Calculated properties

Compound  Case  Theory  Charge on the Si atom from Hirshfeld population analysis (HPA) [e]  Minimum Hirshfeld fragment charge q(OMe) of one methoxo ligand [e]  Highest Hirshfeld charge on a methoxy ligand [e]  Hirshfeld group charge of the N,N'-dimethylacetamidinate [e]
gaseous Si(OMe)3(Me-amd)  name: (N,N'-dimethylacetamidinato)trimethoxysilane  ωB97X-D3(BJ)  0.54  -0.16  -0.15  -0.07